{"formula": "Rb2SnBr2Cl4", "sg": "I4/mmm, tetragonal", "xc": "AM05", "remark": "doubtful: it includes the strain energy of another functional's geometry", "enthalpy of mixing ΔH_mix from the Fm-3m end members Rb2SnBr6 and Rb2SnCl6 [meV/atom]": 3.110}